{"compound": "Si(100)-(2×1), with one NH2 and one H on each dimer, and every NH2 on the same side of the row", "system": "surface N atom (bonded to 2 H and Si, and to Si of the adsorbate; donating an H bond to N; 0.1 Å below the adsorbate-free surface's top heavy atom) beside intact adsorbed Si2Cl6, coverage 0.85 per nm²", "method": "r2SCAN+rVV10", "N-H bond length (min) [Å]": 1.02, "maximum bond distance r_max(N–H) [Å]": 1.03, "N–Si bond length [Å]": 1.87, "N–Si bond length to the adsorbate [Å]": 1.95, "r(H···N) as hydrogen-bond donor [Å]": 2.23}
{"compound": "(101)-oriented α-cristobalite SiO2 with 4.9 × 10¹⁴ surface NH2 groups/cm²", "system": "surface N atom (bonded to 2 H, and to O of the adsorbate; accepting an H bond from N, donating an H bond to N; 0.4 Å above the adsorbate-free surface's top heavy atom) beside reacted atomic O (turned into H2NO (with NH2 from the slab, on Si)), coverage 0.61 per nm²", "method": "r2SCAN+rVV10", "remark": "one of several forms of this termination; the surface is metastable, as it has a lower form; other products may be lower", "N-H bond length (min) [Å]": 1.02, "maximum bond distance r_max(N–H) [Å]": 1.03, "N–O bond length to the adsorbate [Å]": 1.45, "H···acceptor distance of the hydrogen bond accepted from N [Å]": 2.00, "r(H···N) as hydrogen-bond donor [Å]": 2.05}